First-principles data

Compound  Symmetry  Case  Theory  Remark  Result
HfZrSnSe6  P3m1  -  PBE+D3(BJ)  doubtful: the gap is so narrow that the bands may be inverted  hole effective mass (harmonic mean over directions) 0.425 mₑ
YGaAl2N4  P-42m, #111  -  PET-OMAD-S+D3(BJ) (machine-learned potential)  -  GH 44.47 GPa; E_Hill 122.7 GPa; elastic constant C11 209.6 GPa; elastic constant C12 149.0 GPa; elastic constant C13 147.0 GPa; elastic constant C33 219.8 GPa
Ti5CoSb2  I4/mcm, #140  +3% biaxial strain in the (100) plane, other dimensions held  PBE  -  electronic DOS in a window of about ±0.4 eV centered on the Fermi energy 1.359 states/eV per atom; E_strain 24.55 meV/atom; average of the two in-plane principal stresses (tension taken as positive) 6.846 GPa
In2Al2PBi3  Pmm2  +1.2% biaxial strain in the (010) plane  MACE-MPA-0 (machine-learned potential)  -  E_strain 1.740 meV/atom; average of the two in-plane principal stresses (tension taken as positive) 0.713 GPa